DFT results

According to HSE06, F_O in amorphous Ga-Zn oxide (Ga:Zn = 2:1) (at an O site with original bond lengths of 1.83 and 1.84 Å (Ga–O) and 2.02 Å (Zn–O)) (remark: a learned potential made the glass; not checked against measurements; one site in one model) has a reaction energy for filling the oxygen vacancy with ½F2 (charge state 0 → +1, Fermi level at the CBM, negative if favorable) of -3.89 eV and a reaction energy for filling the oxygen vacancy with ½F2 (charge state +2 → +1, Fermi level at the CBM, negative if favorable) of -5.35 eV.

At the r2SCAN on HSE06 geometries level, C on O's site next to interstitial K in α-quartz SiO2 (P3221) (charge 0, spin 1/2, about C1 symmetry, nucleus: Si with 3 O at 1.61 to 1.65 Å and 1 C at 1.84 Å, part of the defect, 1.84 Å from the atom with the most spin) shows a site spin magnetisation (Voronoi-cell integration) of 0.018 electrons.

According to RPBE, an adsorbed Ta monomer on Cu(110) stretched biaxially by 3% (remark: not checked against measurements; the adatom is metastable, as it's lower once it enters or rearranges the surface) has a second-lowest directional hopping barrier for surface diffusion of 1.693 eV and an energy barrier for the exchange mechanism with a surface atom of 0.074 eV.

At the HSE06-D3//r2SCAN+rVV10 level, SiHMe3 adsorbed on bare wurtzite ZnO(10-10) (molecularly adsorbed at 0.75 per nm²) (remark: not checked against measurements; at best metastable, as a reacted form is lower in r2SCAN+rVV10) shows an adsorption energy (negative if bound) of -0.98 eV.

At the HISS level, an O vacancy with Mg in place of Hf beside it near the interface of amorphous HfO2 on amorphous In2O3 (at a depth of 0.6 Å in amorphous In2O3 from interface 1) (remark: one site in one model; one charge is only metastable; the glass itself may hold the carrier; a nearby site is lower; a lower state of another sort isn't counted; the same calculation in HSE06 missed its lab check) shows a thermodynamic transition level ε(0/-2) relative to the valence band maximum of amorphous In2O3 of 3.42 eV.

According to HSE06, a regular O atom near the interface of SiO2 on Si0.5Ge0.5(001) strained to Si (0.5 Å into the amorphous SiO2 from interface 2, total charge +1, reaction: H in a bond of the channel → H on the interface's O) (remark: one path at one site in one model; not checked against measurements) has an EFS − EIS of 0.23 eV.

At the optB88-vdW//rev-vdW-DF2 level, the formation of CCHCHCC* and adsorbed atomic carbon from CCHCHC(C)C* on iridium (211) precovered with O at an areal density of 3.7 at./nm² (A = 1.09 nm²) (remark: not checked against measurements) shows a reaction energy with each species adsorbed separately of 0.01 eV.

According to r²SCAN, an In atom (bonded to 5 O; 3.41 Å from the defect) at an O vacancy holding one H (charge +1; as H on metal; the missing O was bonded to 1 In and 2 Zn; nearest metals Zn at 1.9 Å, In at 1.9 Å, Zn at 2.4 Å, In at 3.4 Å and In at 3.5 Å) in amorphous In-Zn oxide (In:Zn = 2:1) (remark: such values missed their lab check, which had only other elements; a learned potential made the glass) has a ¹¹⁵In C_Q of 164 MHz and a η (EFG) of 0.57.

At the r2SCAN+rVV10//rev-vdW-DF2 level, the reaction MoH2Cp2* + O* → MoH2(cyclo[CCHCHCHCH])(Cp)* + OH* on Mo(111) (remark: this method puts whole depositions too far uphill; an adsorbate's ring lies on the surface, and has nearly left its metal) shows a reaction energy with each species adsorbed separately of 0.25 eV.

According to r2SCAN+rVV10, polar o-ZrO2 with 6.25% of the cations replaced by Ga and 1.56% of the O sites left vacant as compensation (lattice-matched to the polar phase's (001) plane under +3% biaxial strain, own minimum-energy orientation, cation disorder from a single Zr30Ga2O63 SQS) has a Ga effective coordination number of 4.9, a mean bond distance of Ga to its bonded neighbours of 1.965 Å, a Zr effective coordination number of 6.3, a mean bond distance of Zr to its bonded neighbours of 2.144 Å, an O effective coordination number of 3.2 and a mean bond distance of O to its bonded neighbours of 2.133 Å.

According to r2SCAN+rVV10, the reaction B-N + H2S → B-SH + H-N of one molecule with one B-N bond in amorphous sp²-BN (attack on B bonded to 3 N, cleaving one typical 1.51 Å bond to N that links 3 B, at 102° and 125° to that bond) (remark: the glass is a bond-switching model) has a ZPVE contribution to the reactant-complex energy (w.r.t. the infinitely separated molecule and glass) of 0.10 eV.

At the r²SCAN level, an additional F atom in a-Ru80P20 (single cell, most stable site, neighbours Ru 2.13, 2.17, 2.20, 2.48, 2.71 Å) (remark: a learned potential made the glass) shows a partial charge on fluorine from Bader analysis of -0.72 e, an approximate volume change per added F atom of 8.8 Å^3 and a largest displacement magnitude among host atoms (on Ru) of 1.22 Å.